Computed values

An O atom (neighbours Ga at 1.86 Å (which has 3 O), In at 2.12 Å (5 O), In at 2.19 Å (5 O); 3.13 Å from the defect) at an O vacancy (charge 0; the missing O was bonded to 1 In, 1 Ga and 2 Zn; nearest metals Ga at 1.5 Å, In at 1.9 Å, Zn at 2.4 Å, Zn at 2.5 Å and Zn at 3.6 Å) in low-density amorphous InGaZnO4 (5.24 g/cm³) was studied in DFT (r2SCAN) (remark: not checked against measurements; a learned potential made the glass; with the core hole its sign may differ), where its initial-state O 1s binding-energy shift (relative to its element's mean in the defect-free film) equals 0.29 eV and its initial-state O 1s binding-energy shift (relative to the same atom without the defect) equals -0.24 eV.